| compound | symmetry | system | method | remark | result |
|---|---|---|---|---|---|
| tetragonal Br2 Cl4 Cs2 Ir1 (100) | I4/mmm, #139 | t_film = 11.1 Å | HSE06 | doubtful: the cells may be in different spin or electronic states, so their differences needn't come from the stated change | ionisation energy 7.1 eV |
| tetragonal Ga4 Pd3 Pt1 Sr2 | P-4m2, #115 | neutral Pt-on-Ga antisite defect (site 1 of 3), 30-atom simulation cell | r2SCAN | - | average nearest-neighbor outward relaxation at the defect site 0.129 angstrom; greatest distance moved by any host atom 0.182 angstrom |
| hexagonal Al2 Ca1 Ni3 | P6/mmm, #191 | Sr on the Ca site, site fraction 1/6 | r2SCAN+rVV10 | - | density of states N(E) averaged over approximately E_F ± 0.4 eV 0.418 states/eV per atom |
| LiCl2 | P-1 | (100) surface, 14.0 Å film | SG4 | - | ionisation energy 6.9 eV |